First-principles data

Ge3Zr2TiO9 in P3, Ga substituting for Ge (site 2 of 3), 1 in 9 by r2SCAN+rVV10 → calculated largest energy gap near the Fermi level 1.316 eV, calculated ε(lowest unoccupied) − ε(highest occupied) 1.316 eV
2H-YCuO2 in P63/mmc, Au substituting for Y, 1 in 8 by r2SCAN → calculated largest energy gap near the Fermi level 1.441 eV, calculated ε(lowest unoccupied) − ε(highest occupied) 0.936 eV; vs experimental value: undoped YCuO2 (phase not stated): optical gap = 3.5 eV
Cu2HgS2Se2Si in C2, neutral S-site vacancy (V_S), 32 atoms/cell by HSE06 → calculated largest energy gap near the Fermi level 1.153 eV, calculated ε(lowest unoccupied) − ε(highest occupied) 1.153 eV
CdSiP2 in I-42d, Se substituting for Cd, 1 in 10 by rMGGAC → calculated largest energy gap near the Fermi level 1.676 eV, calculated ε(lowest unoccupied) − ε(highest occupied) 1.676 eV; vs experimental value: undoped CdSiP2 (chalcopyrite, I-42d): band gap = 2.2 eV (0 K)
Cd2HgZnTe4 in P-42m, Sb substituting for Hg, 1 in 4 by r2SCAN+rVV10 → calculated largest energy gap near the Fermi level 0.927 eV, calculated ε(lowest unoccupied) − ε(highest occupied) 0.000 eV
ordered Mg0.25Cd0.25Zn0.5Te in P3m1, Se substituting for Te (Se_Te) (next to 4 Zn), substituted fraction x = 1/16 by WC → calculated largest energy gap near the Fermi level 0.940 eV, calculated ε(lowest unoccupied) − ε(highest occupied) 0.940 eV
GeSi5C5Sn in P3, Al substituting for Si (site 1 of 3), 1 in 15 by HSE06 → calculated largest energy gap near the Fermi level 2.243 eV, calculated ε(lowest unoccupied) − ε(highest occupied) 0.000 eV
YCuS2 in P21/c by HSE06 → calculated largest energy gap near the Fermi level 2.256 eV, calculated ε(lowest unoccupied) − ε(highest occupied) 2.256 eV
As2Ga5InP4 in Cm, Zn substituting for Ga (Zn_Ga) (site 4 of 5), substituted fraction x = 1/15 by LDA → calculated largest energy gap near the Fermi level 0.764 eV, calculated ε(lowest unoccupied) − ε(highest occupied) 0.000 eV
inverse spinel CuGa2O4 in Imma, Al substituting for Ga (4-fold site), 1 in 8 by HSE06 → calculated largest energy gap near the Fermi level 3.252 eV, calculated ε(lowest unoccupied) − ε(highest occupied) 3.252 eV, total magnetization of the cell 4 μ_B, maximum site-projected spin moment 0.769 μ_B; vs experimental value: CuGa2O4 (amorphous): optical gap = 3.59 eV (film, as-deposited by RF sputtering, not crystallized, Tauc plot)
elpasolite Cl6Cs2NaSb, neutral Cl-site vacancy (V_Cl), 40 atoms/cell by DD-r2SCANH → calculated largest energy gap near the Fermi level 3.503 eV, calculated ε(lowest unoccupied) − ε(highest occupied) 3.503 eV, total magnetization of the cell 1 μ_B, maximum site-projected spin moment 0.585 μ_B
ordered Ga0.2Al0.8P0.4As0.6 in Imm2 by HSE06 → calculated largest energy gap near the Fermi level 2.092 eV, calculated ε(lowest unoccupied) − ε(highest occupied) 2.092 eV
SSeTeZn3 in Imm2 by sX-LDA → calculated largest energy gap near the Fermi level 1.919 eV, calculated ε(lowest unoccupied) − ε(highest occupied) 1.919 eV
ordered Hg0.5Zn0.5S0.5Se0.5 in P2221, Te substituting for Se (Te_Se), 25% Te doping by DD-RSH-CAM → calculated largest energy gap near the Fermi level 1.171 eV, calculated ε(lowest unoccupied) − ε(highest occupied) 1.171 eV
FeAl2 in Fddd by HISS (remark: doubtful: the cells may be in different spin or electronic states, so their differences needn't come from the stated change) → calculated largest energy gap near the Fermi level 0.781 eV
CaHf2O6Pb in Imm2 by OFR2 → calculated largest energy gap near the Fermi level 3.430 eV, calculated ε(lowest unoccupied) − ε(highest occupied) 3.430 eV